At the BEEF-vdW level, the (11-20) InBSb2 surface (P3m1) (8.1 Å film) shows an electron affinity of 4.46 eV.
According to PBEsol, indium on the tin site in SnAuNi2 (I4/mmm) (1 in 8) has a substitution energy of -0.06 eV.
According to r2SCAN, the (10-11) Zr2N2Se surface (P6_3/mmc) (12.2 Å film) has an ionization potential of 5.81 eV.
At the PBEsol level, antimony on the platinum site (site 1 of 2) in D024 Pt3Ti (1 in 24) shows a density of states within about 0.4 eV of the Fermi level of 0.647 states/eV per atom.
According to r2SCAN, the (11-20) Cd2Mg2S3Te surface (P3m1) (8.4 Å film) has an ionization potential of 5.77 eV.
At the HISS level, the (110) Ag3BaSb2 surface (C2/m) (8.8 Å film) (remark: doubtful: it includes the strain energy of another functional's geometry) shows a surface energy of 0.56 J/m².
According to GAM, the (110) HgCd3O4 surface (Pmn2_1) (9.6 Å film) has an electron affinity of 5.17 eV.
According to r2SCAN, the (10-10) RhCrAs surface (P-62m) (16.6 Å film) (remark: not the ground state) has a surface energy of 1.47 J/m².
According to WC, BeMg2Hg2Se3Te2 (Cm) (remark: doubtful: it includes the strain energy of another functional's geometry) has an energy of mixing from Hg2Be3Se3Te2 and Hg2Mg3Se3Te2 in the Cm structure of 24.96 meV/atom.
According to HISS, TaZr3N2 (Cmcm) has a density of states within about 0.4 eV of the Fermi level of 0.325 states/eV per atom.
According to HSE06, mercury on the zinc site in ZnFr2Se2 (Ibam) (1 in 6) has a calculated widest gap near the Fermi level of 2.446 eV and a calculated gap between filled and empty levels of 2.446 eV.
At the r2SCAN+D3(BJ) level, PtSn4S8Se2 (P3m1) shows a calculated widest gap near the Fermi level of 0.497 eV and a calculated gap between filled and empty levels of 0.497 eV.